Computed values

At the MACE-MPA-0 (machine-learned potential) level, tetragonal Cs2Rb2OBr2 (space group I4/mmm, no. 139) shows an energy of mixing from Rb4OBr2 and Cs4OBr2 in the I4/mmm structure of -22.87 meV/atom.
According to WC, V5Pd (space group C2/m) has a density of states within about 0.2 eV of the Fermi level of 0.944 states/eV per atom.
At the vdW-DF2 level, rhombohedral Nb2Fe3Co (space group R-3m, no. 166) shows a density of states within about 0.4 eV of the Fermi level of 1.295 states/eV per atom, a spin polarisation near the Fermi level of -0.74 % and a largest spin moment on one atom of 1.163 μB.
At the r2SCAN level, CsBrF2 (space group P63/mmc) shows a calculated band gap of 3.64 eV.
According to r²SCAN+D4, a neutral As vacancy in Na2ThAs2 (space group P-3m1) (45-atom cell) (remark: doubtful) has a net spin moment of the cell of 0.072 μB and a largest spin moment on one atom of 0.004 μB.
At the rVV10 level, a two-dimensional crystal of trigonal H2Cd2O3 (space group P-3m1, no. 164) (1 layer) shows an ionization energy of 4.09 eV.
According to LDA, a neutral carbon vacancy defect in orthorhombic Si5C (space group Cmc21, no. 36) (60-atom cell, C-rich) (remark: doubtful: it includes the strain energy of another functional's geometry) has a formation energy of 0.16 eV.
According to HSE06, N substituting for O (site 4 of 6) in CdZn2O3 (space group Pm) (8.33% N) has a calculated widest gap near the Fermi level of 1.244 eV, a calculated gap between filled and empty levels of 1.244 eV, a net spin moment of the cell of 1 μB and a largest spin moment on one atom of 0.640 μB.
At the BEEF-vdW level, an indium-for-gold substitution in tetragonal Ca2PtAu (space group P4/mmm, no. 123) (1 in 8) (remark: doubtful: it includes the strain energy of another functional's geometry) shows a substitution energy of 0.96 eV.
According to PET-OMat-S (machine-learned potential), cubic Cs2LiFeCl6 (space group Fm-3m, no. 225) (remark: not the ground state) has a longitudinal speed of sound in a polycrystal of 3.081 km/s, a transverse speed of sound in a polycrystal of 1.451 km/s and an elastic Debye temperature of 161.6 K.
At the HISS level, P substituting for S in K2WO3S (space group P-1) (1 in 4) (remark: doubtful) shows a calculated widest gap near the Fermi level of 2.044 eV.
At the HSE12 level, a slab model of the (100) surface of ScHfSn (about 8 Å thick ({110} on the underlying tetragonal axes), with Ti for the outermost Sc) shows a density of states within about 0.2 eV of the Fermi level of 0.296 states/eV per atom, a spin polarisation near the Fermi level of 44.67 % and a largest spin moment on one atom of 1.492 μB.
According to PBEsol+D3, orthorhombic K2LiGaAs2 (space group Cmce, no. 64) (remark: doubtful: it includes the strain energy of another functional's geometry) has a formation energy of -0.62 eV per atom.
According to MACE-MPA-0+D3(BJ) (machine-learned potential), monoclinic Hf2ZrS2Se4 (space group C2/m, no. 12) has a volume of 23.3 Å³ per atom.
At the HSE06 level, a neutral arsenic vacancy defect (8-fold site) in orthorhombic Sr2CdAs2 (space group Cmc21, no. 36) (30-atom cell) shows a calculated widest gap near the Fermi level of 0.519 eV, a calculated gap between filled and empty levels of 0.426 eV, a net spin moment of the cell of 1 μB and a largest spin moment on one atom of 0.094 μB.
At the PBEsol level, hexagonal LiTaO2 (space group P63/mmc, no. 194) shows a formation energy of -2.49 eV per atom.
According to HISS, an orthorhombic BaSrCdPBi(110) slab (space group Cmc21, no. 36) (13.3 Å film) (remark: doubtful: it includes the strain energy of another functional's geometry) has a surface energy of 0.69 J/m².
At the MACE-MPA-0+D3(BJ) (machine-learned potential) level, orthorhombic Sn2ZnO3 (space group Pmn21, no. 31) shows a bulk modulus of 23 GPa.
According to LDA, an orthorhombic RuCoAl(001) slab (space group Cmcm, no. 63) (10.6 Å film) has a density of states within about 0.2 eV of the Fermi level of 1.269 states/eV per atom, a spin polarisation near the Fermi level of -16.17 % and a largest spin moment on one atom of 1.392 μB.
At the TASK level, an iron-for-nickel substitution in rhombohedral Sc4IrNi2Cu (space group R-3m, no. 166) (12.5% Fe) shows a density of states within about 0.4 eV of the Fermi level of 0.514 states/eV per atom.
According to LDA, a Heusler VCo2Ga(110) slab (8.0 Å film) has a magnetic moment of 0.00 μB per atom.
According to vdW-DF2, monoclinic Hg2Zn8S2Te5Se3 (space group C2, no. 5) (remark: doubtful: it includes the strain energy of another functional's geometry) has a formation energy of -0.55 eV per atom.
At the PET-OMat-S (machine-learned potential) level, a magnesium-for-indium substitution (site 4 of 6) in trigonal In6PAs4Sb (space group P3m1, no. 156) (1 in 18) shows a substitution energy of -0.23 eV.
At the r2SCAN level, rhombohedral FrNbF6 (space group R-3, no. 148) shows an elastic constant C33 of 32.99 GPa, an elastic constant C44 of 1.75 GPa, a Poisson's ratio (Hill average) of 0.327, a longitudinal speed of sound in a polycrystal of 2.171 km/s, a transverse speed of sound in a polycrystal of 1.100 km/s and an elastic Debye temperature of 138.5 K.